Simulation summary

O dangling bond (backed by one Al) with added H near the interface of amorphous Al2O3 on monolayer MoS2, d_int = 0.3 Å (in a-Al2O3, from interface #2) | HSE06+D3(BJ) (remark: one site in one model; shallow levels aren't counted; a lower structure may be missing; a form with H as a separate proton is probably lower) | stable charge across the gap of monolayer MoS2: 0.00 e